First-principles data

When Cs2NaP (P63/mmc) is calculated with DFT-PBEsol, the orientationally averaged effective hole mass (harmonic average) is 2.256 mₑ, the VRH shear modulus G is 5.75 GPa, the polycrystalline Young's modulus (Hill) is 14.09 GPa, the second-order elastic constant C11 is 29.15 GPa and the second-order elastic constant C12 is 10.30 GPa.

We ran DFT (LDA) on MgHg3S4 (P-43m) and found that its orientationally averaged effective hole mass (harmonic average) is 0.171 mₑ, its VRH shear modulus G is 11.93 GPa, its polycrystalline Young's modulus (Hill) is 33.78 GPa, its second-order elastic constant C11 is 75.18 GPa and its second-order elastic constant C12 is 62.80 GPa.

We ran DFT-PBEsol on Ba₂TiO₂S₂ (P2₁/m) (remark: doubtful) and found that its orientationally averaged effective hole mass (harmonic average) is 1.684 mₑ.

We ran DFT-PBEsol on Pb₅S₂SeTe₂ (I4mm) (at 0.5 GPa) and found that its orientationally averaged effective hole mass (harmonic average) is 0.208 mₑ.

When SnCd₂ZnSe₄ (P1) is calculated with SCAN, the orientationally averaged effective hole mass (harmonic average) is 0.712 mₑ.

When RbAgSiCl₆ (P312) is calculated with PBEsol+D3(BJ) (remark: doubtful), the orientationally averaged effective hole mass (harmonic average) is 3.770 mₑ.

When C6H6I2N2O (P-1) is calculated with HSE06+D3 (remark: doubtful), the orientationally averaged effective hole mass (harmonic average) is 4.124 mₑ.

We ran r²SCAN+D3(BJ)-ATM on C₆HF₅O (Cc) (-2% uniaxial strain along [100]) (remark: doubtful) and found that its orientationally averaged effective hole mass (harmonic average) is 7.301 mₑ.

When Zn₂Cd₂S₂SeTe (Amm2) is calculated with DFT-r2SCAN, the orientationally averaged effective hole mass (harmonic average) is 0.301 mₑ.

When HfTi3O8 (C2/m) is calculated with DFT-PBEsol, the orientationally averaged effective hole mass (harmonic average) is 2.599 mₑ.

When Sr2MoCdO6 (Fm-3m) is calculated with r²SCAN+D3(BJ) (remark: doubtful), the orientationally averaged effective hole mass (harmonic average) is 0.621 mₑ.

We ran HSE06+D3 on hexaiodobenzene (P2₁/c) (remark: doubtful) and found that its orientationally averaged effective hole mass (harmonic average) is 2.580 mₑ.

When calcium sulfate (I4₁/a) (on the lattice of CaSeO4) is calculated with DFT-PBEsol (remark: doubtful), the orientationally averaged effective hole mass (harmonic average) is 5.194 mₑ.

We ran vdW-DF3-opt2 on antimony pentachloride (P2₁/c) (at 3 GPa) and found that its orientationally averaged effective hole mass (harmonic average) is 2.040 mₑ.

We ran LAK on Cd₈SeS₃Te₄ (C2) and found that its orientationally averaged effective hole mass (harmonic average) is 0.321 mₑ.

We ran DFT (LDA) on C₄H₈N₁₀O₈ (P1̄) (at 6 GPa) and found that its orientationally averaged effective hole mass (harmonic average) is 2.189 mₑ.